Simulation summary

Calculations on Pd on Zn's site in wurtzite ZnO in P63mc (charge 0, spin 1, about Cs symmetry, nucleus: Zn with 4 O at 1.97 to 1.98 Å, 3.2 Å from the atom with the most spin) with HSE yield a ⁶⁷Zn quadrupolar coupling constant C$_Q$ of 3.13 MHz, a η of 0.61, a site spin magnetisation (Voronoi-cell integration) of 0.002 electrons, a s-orbital spin population in the atom's PAW sphere of -0.001 electrons, a N$_p$↑ − N$_p$↓ in the atom's PAW sphere of -0.001 electrons and an atomic d spin population ρ$_d$ (PAW sphere) of 0.002 electrons.